Relaxed structures from a DFT study of the aqueous cleavage of the Zr-O bond of Zr(OH)3-OZr(OH)3 (a cluster model of ZrO2) by HF with H3O⁺; 3 further explicit waters, its parts already together

They can include metastable forms and fragments. Learned potentials proposed many of the starting structures.

An intermediate (1 F, 16 H, 11 O and 2 Zr atoms, charge +1, singlet), relaxed in B3LYP-D4 in a continuum of water:
30
pbc="F F F"
O -1.63 0.098 -1.891
Zr -1.892 -0.75 0.144
O -3.799 -0.142 0.165
O -2.101 -2.634 -0.471
O 0.14 -0.704 0.303
Zr 1.631 0.399 -0.344
O -2.016 -1.339 2.315
O 0.95 2.047 0.65
O 0.804 0.812 -2.192
F 3.139 -0.158 0.855
O 0.54 -1.735 2.83
O 2.616 -1.313 -1.584
O -1.584 1.405 0.972
O 3.382 1.714 -1.232
H -0.682 0.417 -2.123
H -4.324 0.651 0.333
H -2.908 -3.134 -0.652
H -1.111 -1.504 2.716
H 1.263 2.954 0.526
H 1.222 0.739 -3.061
H -2.223 2.11 0.787
H -2.263 0.748 -2.233
H -2.505 -0.762 2.924
H 0.964 -1.085 3.411
H 0.613 -1.357 1.92
H 3.072 -2.041 -1.131
H -0.662 1.791 0.879
H 2.115 -1.714 -2.313
H 3.163 2.433 -1.846
H 4.086 2.055 -0.657

An intermediate (1 F, 16 H, 11 O and 2 Zr atoms, charge +1, singlet), relaxed in B3LYP-D4 in a continuum of water:
30
pbc="F F F"
O -1.353 -0.052 -1.327
Zr -1.52 -0.793 0.822
O -3.751 -0.56 0.189
O -1.249 -2.633 -0.002
O 0.368 -0.352 1.166
Zr 1.733 0.868 0.414
O -2.244 -1.285 2.592
O 0.637 2.49 1.016
O 1.031 0.89 -1.532
F 3.201 0.796 1.777
O 1.156 -2.797 -1.265
O 2.867 -0.961 -0.42
O -1.804 1.48 1.214
O 3.359 2.256 -0.562
H -0.425 0.335 -1.513
H -4.411 -0.396 0.882
H -1.517 -3.47 0.406
H -4.018 -0.022 -0.574
H 0.789 3.408 0.748
H 1.543 0.638 -2.313
H -2.477 1.975 0.724
H -1.998 0.585 -1.669
H -3.086 -1.439 3.04
H 0.963 -2.7 -2.21
H 0.271 -2.747 -0.813
H 3.497 -1.407 0.168
H -0.939 1.99 1.131
H 2.24 -1.672 -0.758
H 3.136 2.83 -1.312
H 3.997 2.747 -0.019

The products' complex (1 F, 16 H, 11 O and 2 Zr atoms, charge +1, singlet), relaxed in B3LYP-D4 in a continuum of water:
30
pbc="F F F"
O -1.805 0.864 -0.43
Zr -1.419 -0.17 1.279
O -2.881 0.503 2.466
O 0.148 1.031 1.804
O -0.294 -1.614 0.336
Zr 2.195 1.001 -1.987
O -0.941 -1.488 3.143
O 1.905 -0.778 -0.669
O 4.088 0.881 -1.446
F 2.202 2.863 -2.694
O 2.315 0.038 -3.73
O -0.013 0.71 -2.27
O 1.431 2.084 -0.163
O -3.04 -1.785 0.834
H -2.44 1.588 -0.52
H -3.614 0.088 2.939
H 0.635 0.992 2.639
H -0.496 -2.345 3.05
H 2.609 -1.014 -0.047
H 4.72 0.382 -0.914
H 0.945 1.662 0.627
H -0.73 0.795 -1.552
H 1.023 -1.129 -0.283
H 1.626 -0.136 -4.387
H -2.959 -2.356 0.053
H -0.322 0.054 -2.913
H 1.088 2.985 -0.26
H -0.423 -2.571 0.3
H -3.981 -1.561 0.92
H -1.574 -1.576 3.873

The products' complex (1 F, 16 H, 11 O and 2 Zr atoms, charge +1, singlet), relaxed in B3LYP-D4 in a continuum of water:
30
pbc="F F F"
O 2.01 -3.894 0.069
Zr -1.082 1.5 -0.532
O -0.685 1.295 1.463
O -1.919 -0.348 -0.668
O -1.251 1.938 -2.815
Zr 1.198 -2.569 1.32
O 0.765 0.877 -1.195
O 2.707 -2.378 2.575
O -0.207 -1.094 2.28
F 0.084 -3.833 2.382
O -0.325 -2.346 -0.323
O 2 -0.719 0.369
O 0.021 3.558 -0.438
O -2.702 2.67 -0.516
H 1.633 -4.317 -0.715
H -0.341 1.997 2.034
H -2.859 -0.55 -0.553
H 3.451 -1.816 2.824
H 0.924 3.647 -0.782
H -1.036 -1.421 2.661
H -0.784 1.376 -3.454
H -0.114 -2.688 -1.205
H 1.286 1.187 -1.947
H -0.972 -1.571 -0.447
H 2.652 -0.194 0.858
H 1.514 -0.086 -0.276
H -0.444 4.382 -0.657
H -0.377 -0.136 1.969
H -2.116 2.144 -3.205
H -3.027 3.389 -1.075
